* CaHg2Cl6 (Pnnm): r2SCAN+rVV10 computed smallest direct gap 2.37 eV
* HfNbRh4B4 (P1): r2SCAN V/N 12 Å³ per atom
* NiMnF4 (Cmmm): HSE06 computed smallest direct gap 4.50 eV, crystal density 4.29 g/cc
* NbRhAs (Pnma): r2SCAN net magnetic moment μ 0.0 μ_B/atom
* Ni2CoF6 (P4_2/mnm): r2SCAN crystal density 4.77 g/cc, energy above the lowest-energy combination of other phases 0 meV per atom, crystal binding energy relative to isolated atoms 4.40 eV atom⁻¹
* KLiLa2O4 (Pmc21): r2SCAN+rVV10 crystal density 4.84 g/cc, crystal binding energy relative to isolated atoms 5.69 eV atom⁻¹
* Cs2PtAu2 (I4/mmm): r2SCAN V/N 37 Å³ per atom
* CsSbSe2 (P21/c): mBJ computed E_g^dir − E_g (mBJ) 0.22 eV